Simulation summary

We ran transition-state theory on r2SCAN+rVV10 on the reaction O-H* + MoO2Cl2 → O-MoO2Cl* + HCl at a full inhibitor layer of methanethiol (bound by MeSH + OH* → CH3S* + H2O; 4.5 per nm²), less one molecule per cell, on amorphous Al2O3 with 7.2 OH/nm² (lateral cell area 1.11 nm², under 10 Pa of gas) (remark: not checked against measurements; an unconfirmed saddle; one patch of a glass that a learned potential made; the separated products may be too high; the slab has a lower form; with estimated vibrations) and found that its log10 of the net rate per site in s⁻¹, ignoring competing reactions (250 °C) is -1.7, its log10 of the net rate per site in s⁻¹, ignoring competing reactions (400 °C) is -1.8 and its log10 of the net rate per site in s⁻¹, ignoring competing reactions (550 °C) is -1.8.